Computed values

Task: estimate the PET-OMAD-S (machine-learned potential) result for a (010)-oriented orthorhombic Ta$_2$NbP surface (space group Cmcm) (4.8 Å film).
Answer: surface energy 2.55 J/m2